Computed values

Task: estimate the DFT (r2SCAN) result for Cu2Cr3NbS8 (R-3m).
Answer: C13 65.85 GPa, C33 146.3 GPa, C44 41.52 GPa, largest on-site spin moment 2.865 μ_B, Voigt-Reuss-Hill Poisson ratio ν_VRH 0.310 and speed of sound (longitudinal, polycrystalline) 5.993 km/s

Task: estimate the DFT (r2SCAN) result for Cs3Ag2I (cesium silver iodide) (P4/mmm).
Answer: Debye temperature (elastic) 109.7 K

Task: estimate the DFT-PBEsol result for AgC2N3 (Pnma) (+2.4% biaxial strain in the (100) plane) (remark: doubtful).
Answer: directionally averaged hole effective mass (harmonic mean) 1.255 m₀

Task: estimate the DFT (r2SCAN) result for Ni5Si (nickel silicide) (P-62m) (under uniaxial strain of +0.75% in the [11-20] direction).
Answer: unit-cell edge length a 4.241 Å, c-axis lattice parameter 3.993 Å, mass per unit volume 8.539 g cm⁻³, average nearest-neighbour interatomic distance 2.436 Å, shortest Si–neighbor distance in the first coordination shell 2.438 Å and longest Si bond length in the first coordination shell 2.464 Å

Task: estimate the PBEsol+DMFT result for intermetallic Hf2CuCo3 (P63/mmc).
Answer: maximum dynamically screened moment of a d shell in the paramagnetic state 0.452 μ_B, maximum instantaneous local moment of a d shell 1.502 μ_B and quasiparticle mass enhancement 1/Z 1.677

Task: estimate the DFT (LDA) result for InBiSe2 (indium bismuth selenide) (R3m) (under uniaxial strain of +1.5% in the [1-100] direction).
Answer: E(ε) − E(0) 0.820 meV atom⁻¹ and σ (uniaxial, tension positive) 0.649 GPa

Task: estimate the WC result for LiZrRhSi (lithium zirconium rhodium silicide) (F-43m).
Answer: lowest ω_opt(Γ) (< 0 if imaginary) 207.0 cm^-1

Q: What does DFT-PBEsol give for PtAsS (P213)?
A: The density of states within about 0.4 eV of the Fermi energy is 0.471 states/eV per atom.